r2SCAN+rVV10 with HSE06 band edges predicts that the orthorhombic KAuO<sub>2</sub> (011)/TiO<sub>2</sub> (110) [P4<sub>2</sub>/mnm] heterointerface, coincidence cell 3 has a band offset VBM(KAuO<sub>2</sub>) − VBM(TiO<sub>2</sub>) of 0.763 eV and a band offset CBM(KAuO<sub>2</sub>) − CBM(TiO<sub>2</sub>) of 0.288 eV.
r²SCAN predicts that CoLa<sub>6</sub>Pb<sub>2</sub> (Fm-3m) has a volume per atom of 31.6 Å3/atom.
r2SCAN+rVV10 with HSE06 band edges predicts that the 4H SiC (11-20)/trigonal SiO<sub>2</sub> (10-10) heterointerface has a band offset VBM(SiC) − VBM(SiO<sub>2</sub>) of 2.80 eV and a band offset CBM(SiC) − CBM(SiO<sub>2</sub>) of -1.92 eV.
r2SCAN with hybrid band edges gives amorphous CaHfO3 on GaN (remark: a learned potential made the glass; this method failed a lab check: barrier for electrons) a band offset CBM(CaHfO<sub>3</sub>) − CBM(GaN) of 1.64 eV.
r2SCAN+rVV10 predicts that P6/mmm SrPd5(10-10) on Pmmn CuTe(001) has a work of separation W<sub>sep</sub> of 1.48 J m⁻², a minimum interfacial distance of 2.54 angstrom and a work function difference (SrPd<sub>5</sub> minus CuTe) of 0.582 eV.
r2SCAN+rVV10 predicts that a spinel MgIn<sub>2</sub>S<sub>4</sub> (100)/cubic Si (100) junction has a work of separation W<sub>sep</sub> of 1.55 J m⁻², a minimum interfacial distance of 2.13 angstrom and an interface dipole potential of 0.750 eV.
r2SCAN+rVV10 gives a cubic LiBr (100)/cubic MgSe (100) junction a work of separation W<sub>sep</sub> of 0.693 J m⁻², a minimum interfacial distance of 2.66 angstrom and an interface dipole potential of -0.543 eV.
r2SCAN+rVV10 predicts that a hexagonal Hf (0001)/monoclinic SrGa<sub>4</sub>O<sub>7</sub> (100) junction (remark: this method failed a lab check: work of separation) has a work of separation W<sub>sep</sub> of 3.58 J m⁻².